DFT results

Compound, Case, Functional, Remark, Result
adsorbate-free GaP(110), "reaction Zn(CH3)2(g) → ZnCH3* + CH3* (dissociative adsorption; ZnCH3 goes to the P atom and CH3 to the Ga atom) at two bonded surface atoms (bare Ga and bare P), 1.25 nm² cell", HSE06-D3(BJ)//r²SCAN+rVV10, "its k-points omit Γ, so the gap may be too wide", calculated thin-slab band gap including surface states before the reaction 2.34 eV; pre-reaction HOMO level of the slab relative to E_vac -6.03 eV; energy of the slab's lowest unoccupied state relative to the vacuum level before reaction -3.69 eV
"bare Si0.5Ge0.5(100), with buckled dimers (p(2×2))", "etch step ClF3(g) → ClF (near the surface, with no covalent bond to it) + F (on 1 Ge) + F (on 1 Si) (ClF3 breaking its Cl-F bond), 1.22 nm² cell", HSE06-D3(BJ)//r²SCAN+rVV10, "a lower product lies off this path; its k-points omit Γ, so the gap may be too wide; one random arrangement of the alloy", "calculated energy gap Eg of the thin slab with its surface states after reaction, before product desorption 0.87 eV"
hydrogen-passivated Si(100)-2×1 surface with one hydrogen atom on each dimer atom, "etch step (*Si)2SiI2 + HI(g) → (*Si)SiI3 + *SiH (HI breaking the Si-Si back bond; once the site has reacted with 1 HI), 1.18 nm² cell", r²SCAN+rVV10, "its k-points omit Γ, so the gap may be too wide", "calculated band gap of the thin slab before the reaction step, including surface states 1.73 eV; calculated electronic gap of the thin slab model at the TS geometry, counting surface states 1.03 eV; calculated energy gap Eg of the thin slab with its surface states after reaction, before product desorption 1.79 eV"
non-crystalline SiO2 bearing 4.1 fluorine atoms per nm², "etch step (*O)2SiF2 + CF3(g) → (*O)SiF2• + *OCF3 (CF3• breaking the Si-O back bond, from the O side), at a site with one Si that starts bonded to F at 1.56, F at 1.58, O at 1.60 and O at 1.61 Å, whose 1.61 Å bond breaks, 1.45 nm² cell", HSE06-D3(BJ)//r²SCAN+rVV10, "one edge is a state of the slab's back; one patch of a glass that a learned potential made; one site of one small amorphous model; the surface is metastable, as it has a lower form", "calculated band gap of the thin slab before the reaction step, including surface states 7.63 eV; E_HOMO (slab, before reaction, vs. vacuum) -9.82 eV; slab LUMO energy vs. vacuum before the reaction step -2.19 eV; calculated electronic gap of the thin slab model at the TS geometry, counting surface states 2.63 eV; calculated energy gap Eg of the thin slab with its surface states after reaction, before product desorption 3.30 eV"
β-Si3N4(0001) at surface densities of 6.0 F nm⁻² and 6.0 NH nm⁻², "etch step (*N)2SiF2 + HF(g) + NH3(g) → (*N)SiF3 + *NH + NH3(g) (HF breaking the Si-N back bond, with NH3 as the proton's relay; once the site has reacted with 1 HF; the site also has a dative bond to *NH2), 1.50 nm² cell", HSE06-D3(BJ)//r²SCAN+rVV10, one edge is a state of the slab's back, "calculated band gap of the thin slab before the reaction step, including surface states 5.00 eV; E_HOMO (slab, before reaction, vs. vacuum) -7.13 eV; slab LUMO energy vs. vacuum before the reaction step -2.13 eV; calculated electronic gap of the thin slab model at the TS geometry, counting surface states 4.93 eV"
"amorphous Si2N2O with 1.7 × 10¹⁴ NH2/cm², 3.4 × 10¹⁴ OH/cm² and 3.4 × 10¹⁴ NH/cm²", "etch step (*N)(*O)2Si(NH2) + HF(g) + NH3(g) → (*N)(*O)2SiF + NH3(g) + NH3(g) (HF replacing NH2, with NH3 as the proton's relay), at the Si that starts bonded to O at 1.63, O at 1.64, N at 1.71 and N at 1.72 Å, whose 1.71 Å bond breaks, 1.18 nm² cell", HSE06-D3(BJ)//r²SCAN+rVV10, "its edge-sharing tetrahedra may be unusually reactive; one patch of a glass that a learned potential made; one site of one small amorphous model; the surface is metastable, as it has a lower form", "calculated thin-slab E_gap incl. surface states after reaction and desorption of any volatile product 5.27 eV; vacuum-aligned highest occupied level of the product slab, free of gaseous products -6.69 eV; lowest unoccupied orbital energy ε_LUMO of the slab relative to E_vac (post-step, any volatile product removed) -1.43 eV"
a-Ta2O5 surface with an areal OH density of 4.7 × 10¹⁴ cm⁻², "reaction O-H* + O-Hf(C5H5)(NMe2)2* → (O)2Hf(C5H5)(NMe2)* + HNMe2 (later ligand exchange; following O-H* + HfCp(NMe2)3 → O-Hf(C5H5)(NMe2)2* + HNMe2; the grafted Hf is bonded to one O of the surface), 1.27 nm² cell", HSE06-D3(BJ)//r²SCAN+rVV10, one patch of a glass that a learned potential made; the starting surface has a lower form, "calculated thin-slab band gap including surface states before the reaction 3.66 eV; pre-reaction HOMO level of the slab relative to E_vac -5.97 eV; energy of the slab's lowest unoccupied state relative to the vacuum level before reaction -2.32 eV; calculated E_gap (thin slab, incl. surface states, TS) 3.95 eV; calculated energy gap of the reacted thin slab including surface states once any gaseous product has left 3.89 eV; vacuum-aligned highest occupied eigenvalue of the slab in the final state without any gas-phase product -6.12 eV"
H-covered Ge(111) with one adatom bound to each topmost Ge, "etch step (*Ge)GeHCl2 → *GeH + GeCl2(g) (GeCl2 leaving), 1.25 nm² cell", HSE06-D3(BJ)//r²SCAN+rVV10, "its k-points omit Γ, so the gap may be too wide", "calculated band gap of the thin slab before the reaction step, including surface states 1.82 eV; E_HOMO (slab, before reaction, vs. vacuum) -5.32 eV; slab LUMO energy vs. vacuum before the reaction step -3.50 eV; calculated electronic gap of the thin slab model at the TS geometry, counting surface states 1.53 eV; calculated thin-slab E_gap incl. surface states after reaction and desorption of any volatile product 1.82 eV; vacuum-aligned highest occupied level of the product slab, free of gaseous products -4.87 eV"
clean InP(110), "reaction AsH2C(CH3)3(g) → AsHC(CH3)3* + H* (dissociative adsorption; AsHC(CH3)3 goes to the In atom and H to the P atom) at two top atoms that face each other across a trough (bare In and bare P), 1.47 nm² cell", HSE06-D3(BJ)//r²SCAN+rVV10, "its k-points omit Γ, so the gap may be too wide", "calculated thin-slab band gap including surface states before the reaction 2.37 eV; pre-reaction HOMO level of the slab relative to E_vac -5.83 eV; energy of the slab's lowest unoccupied state relative to the vacuum level before reaction -3.46 eV; calculated E_gap (thin slab, incl. surface states, TS) 2.22 eV; calculated band gap Eg of the thin slab with its surface states in the product-adsorbed configuration 2.14 eV"
"H-covered Si(001)-2×1, strained by −1.5% in its plane", "neutral In atom on Si's site, 2.29 nm² cell", HSE06-D3(BJ)//r²SCAN+rVV10, "its electronic state is in doubt; its k-points omit Γ, so the gap may be too wide", "calculated gap between the highest occupied and lowest unoccupied slab levels, In in the top atomic layer 0.56 eV; energy of the highest occupied slab level, In in the top atomic layer, vacuum-referenced -5.28 eV; E_LUMO − E_vac of the slab with In in the topmost atomic layer -4.72 eV; calculated Eg,slab with In in the second atomic layer, surface states included 0.32 eV; E_HOMO of the slab with In in the second atomic layer, referenced to the vacuum level -5.16 eV; bottom of the unoccupied states of the slab with In in the second atomic layer, relative to the vacuum level -4.85 eV"
"(NH2 + H)/GaN(10-10) (1 NH2 per top Ga site, 1 H per top N site)", "etch step *Ga + *NH2 + HCl(g) + H2O(g) → *Ga-Cl + H2O(g) + NH3(g) (HCl turning NH2 into NH3, with H2O as the proton's relay), 0.99 nm² cell", r²SCAN+rVV10, -, "calculated band gap of the thin slab before the reaction step, including surface states 2.56 eV; calculated thin-slab E_gap incl. surface states after reaction and desorption of any volatile product 2.57 eV"
hydroxylated m-HfO2(-111) with 2.3 terminal and 2.3 bridging OH per nm², "reaction O-H* + SiBr4 → O-SiBr3* + HBr (first ligand exchange), 1.31 nm² cell", HSE06-D3(BJ)//r²SCAN+rVV10, other bonds change too, "calculated energy gap of the reacted thin slab including surface states once any gaseous product has left 5.57 eV; vacuum-aligned highest occupied eigenvalue of the slab in the final state without any gas-phase product -7.51 eV; lowest unoccupied orbital energy of the slab on the vacuum scale after the step, once any gaseous product has left -1.94 eV"